DFT results

Li9Si2Ge (Immm) / optPBE-vdW / average DOS within approximately ±0.4 eV of the Fermi level 0.345 states/eV per atom / mixing energy relative to Li3Ge and Li3Si in the Fm-3m structure 0.086 meV per atom
Nb3Te (Pm-3n), Li substituting for Nb, 16.7% Li / revTPSS / average DOS within approximately ±0.4 eV of the Fermi level 0.684 states/eV per atom
Pd5Au2Cu (I4/mmm), point defect Pt_Au, 25% Pt-doped / r²SCAN (remark: doubtful: the k-mesh, or the interpolation on it, may be too coarse) / average DOS within approximately ±0.4 eV of the Fermi level 1.024 states/eV per atom
CaBe2Ge2-type ThCo2P2, point defect As_P (4-fold site), 1-in-12 replacement / PBEsol / average DOS within approximately ±0.4 eV of the Fermi level 0.423 states/eV per atom / spin polarisation of the electronic states near the Fermi level 3.61 % / total spin moment per cell 3.301 μ_B / maximum site-projected spin moment 0.661 μ_B
CaMg3Zn8 (Cm), point defect Al_Mg (next to 3 Ca, 1 Mg and 12 Zn), 1-in-9 replacement / r²SCAN+SOC / average DOS within approximately ±0.4 eV of the Fermi level 0.286 states/eV per atom
In2PSb (P3m1), point defect Se_P, 1-in-9 replacement / r²SCAN / average DOS within approximately ±0.4 eV of the Fermi level 0.143 states/eV per atom
Li3MgAl4 (P-4m2), neutral point defect V_Mg, 32-atom simulation cell / r²SCAN+D3(BJ) (remark: doubtful) / average DOS within approximately ±0.4 eV of the Fermi level 0.230 states/eV per atom
Ba4TeSeI2 (Cmmm) / PBEsol / average DOS within approximately ±0.4 eV of the Fermi level 0.386 states/eV per atom
Mg14YMn (P-6m2), point defect Li_Mg (next to 12 Mg), 1-in-42 replacement / r²SCAN / average DOS within approximately ±0.4 eV of the Fermi level 0.473 states/eV per atom / spin polarisation of the electronic states near the Fermi level -10.97 % / total spin moment per cell 14.34 μ_B / maximum site-projected spin moment 4.180 μ_B
TiMo3W2PtAl (Pm) / PBEsol / average DOS within approximately ±0.4 eV of the Fermi level 0.915 states/eV per atom / polycrystalline shear modulus in the Voigt-Reuss-Hill approximation 108.8 GPa / Hill Young's modulus EH 285.2 GPa / largest normal-mode wavenumber at the simulation cell's Brillouin-zone center 345.4 cm⁻¹ / mixing energy relative to TiMo5PtAl and TiW5PtAl in the Pmm2 structure 4.130 meV per atom / ν (Hill average) 0.311
MgCu2SnSe4 (P-42m), point defect S_Se, 1-in-16 replacement / HSEsol (remark: doubtful: the average over energy may be far from the value at the Fermi level itself, and can even change the other way) / average DOS within approximately ±0.4 eV of the Fermi level 0.037 states/eV per atom
Ge3Si11C2 (P1), point defect B_C (next to 4 Si), 1-in-4 replacement / LDA / average DOS within approximately ±0.4 eV of the Fermi level 0.105 states/eV per atom